Simulation summary

Within r²SCAN+rVV10//rev-vdW-DF2, *CH$_3$CH$_2$CHC → *CH$_2$CH$_2$CHC + *H over Ir(211) (remark: the same calculation in rev-vdW-DF2 missed its lab check) is found to have an activation barrier from the adsorbed reactant of 0.33 eV. Within RPBE//rev-vdW-DF2, the elementary step SiCl$_2$CH$_3$* → CH$_3$* + SiCl$_2$* over the Si termination of hexagonal MoSi$_2$(10-11) is found to have an activation barrier from the adsorbed reactant of 0.97 eV. wurtzite Al0.75Sc0.25N with Si on 8.33% of the cation sites and C on 8.33% of the anion sites (stress-free, one quasi-random Al32Sc12Si4C4N44 cell) was studied in DFT (LDA) (remark: not checked against measurements), where its lattice constant a equals 3.207 Å and its lattice constant c equals 4.919 Å. Within transition-state theory on rev-vdW-DF2//r²SCAN+rVV10, the reaction O-[C4H12NSi]* + Hf(NMe2)4 → O-Hf(NMe2)3* + [C4H12NSi]NMe2* (Hf(NMe2)4 = tetrakis(dimethylamido)hafnium) at a full inhibitor layer of bis(dimethylamino)dimethylsilane (bound by SiMe2(NMe2)2 + H* → SiC4H12N* + C2H7N; 2.0 per nm²) on a-TiO$_2$ with a surface OH coverage of 4.1 per nm² (1.46 nm² cell, gas at 10 Pa) (remark: not checked against measurements; from a constrained structure, not a true saddle; one patch of a glass that a learned potential made; the product can fall back, so it assumes a further step that takes 1 s; the true top may be higher; with estimated vibrations) is found to have a log10 of the net rate per site in s⁻¹, ignoring competing reactions (150 °C) of -14.1, a log10 of the net rate per site in s⁻¹, ignoring competing reactions (250 °C) of -15.1 and a log10 of the net rate per site in s⁻¹, ignoring competing reactions (350 °C) of -15.7. wurtzite Al0.83Sc0.17N with Ga on 8.33% of the cation sites (stress-free, one quasi-random Al36Sc8Ga4N48 cell, single domain) was studied in DFT-r2SCAN (remark: not checked against measurements), where its piezoelectric constant e33 equals 1.80 C/m², its piezoelectric constant e31 equals -0.64 C/m², its piezoelectric constant e15 equals -0.28 C/m² and its piezoelectric constant e31,f of a clamped film equals -1.38 C/m². A Zn atom (bonded to 3 O at 1.98 to 2.12 Å and 1 C at 2.00 Å; bonded to the added C; 3.6 Å into the amorphous InGaZn4O7 from the interface) at C on O's site with added H (charge -1; 1.6 Å into the amorphous InGaZn4O7 from the interface) in a stack of non-crystalline Al$_2$O$_3$ layer over a non-crystalline InGaZn$_4$O$_7$ underlayer was studied in HSE06 ΔSCF (remark: atoms' shifts narrowly missed their lab check; one small model of the interface; a lower structure may be missing), where its core-level Zn 2p binding-energy shift (relative to the same atom without the defect) equals -0.56 eV. The reaction Si-C + H2S → Si-SH + H-C of one molecule with one Si-C bond in amorphous SiCN:H with a hydrogen content of 39 at.% (simulation cell Si$_{36}$N$_{22}$C$_{28}$H$_{54}$) (at one 1.9 Å bond picked as typical, with the attacked Si bonded to 1 N and 3 C, and the leaving C to 1 H and 3 Si at angles of 104°, 110° and 121° to the bond) was studied in PBE0-D3(BJ) on r²SCAN+rVV10 geometries (remark: barely checked against measurements; the glass is a bond-switching model; probably about 0.2 eV too low, to judge by coupled cluster on molecules), where its transition-state energy (relative to the free gas and the empty glass) equals 2.75 eV and its activation barrier (from the molecule's lowest state beside the bond) equals 2.01 eV. Within RPBE//rev-vdW-DF2, the reaction NH$_3$* + O* → NH$_2$* + OH* on Ni-terminated δ-Ni$_2$Si(100) (axes b < a < c) is found to have an activation barrier from the separately adsorbed reactants of 0.87 eV. the adsorption system BH$_2$OC(CF$_3$)(CHC(CF$_3$)(O)) on rhodium (211) was studied in detailed balance with unit sticking on rev-vdW-DF2 (remark: this method missed its lab check on binding energies), where its log10 of the desorption rate constant in s⁻¹ (200 °C) equals -13.3, its log10 of the desorption rate constant in s⁻¹ (300 °C) equals -7.7 and its log10 of the desorption rate constant in s⁻¹ (400 °C) equals -3.9. The reaction O-H* + HfCl4 → O-HfCl3* + HCl (first ligand exchange) on hydroxylated monoclinic ZrO2(-111), with 4.5 bridging OH per nm² (1.33 nm² cell) was studied in r²SCAN+rVV10 (remark: not checked against measurements; a more strongly bound state lies off this path), where its adsorption energy before reaction (negative if bound) equals -3.19 eV. Within HSE06 on r²SCAN geometries, an O atom (neighbours Ga at 1.87 Å (which has 4 O), In at 2.20 Å (5 O), In at 2.26 Å (3 O), In at 2.43 Å (6 O); 3.08 Å from the defect) at an O vacancy (charge 0; the missing O was bonded to 2 In and 1 Zn; nearest metals In at 1.3 Å, In at 2.2 Å, Zn at 2.8 Å, Ga at 3.2 Å and In at 3.5 Å) in non-crystalline In–Ga–Zn oxide with [In]:[Ga]:[Zn] = 3:1:1 (remark: such values missed their lab check; a learned potential made the glass; includes a lasting rearrangement of the glass) is found to have a quadrupole coupling C_Q of ¹⁷O of -2.33 MHz and a field-gradient asymmetry η of 0.77. Within r²SCAN+rVV10//rev-vdW-DF2, Si–Cl bond scission (SiCl* → Cl* + Si*) on Si-terminated C54-TiSi$_2$(111) (remark: not checked against measurements; the surface itself rearranges) is found to have a reaction energy (each species adsorbed separately) of -0.01 eV.